DFT results

Crystal	Case	Method	Remark	Intensity-weighted mean harmonic frequency [1/cm]	Harmonic vibrational frequency upon H-to-D isotopic substitution [1/cm]
otherwise H-terminated Si(001)-2×1	band of the rock of SiH3 bonded to Ge (2 modes per cell) at the reacting site after the step SiH3Cl(g) → SiH3* + Cl* (at the two atoms of one dimer (bare Ge and bare Ge)), computational cell 2.4 nm² in area	r²SCAN+rVV10	the product may have lower forms	516	384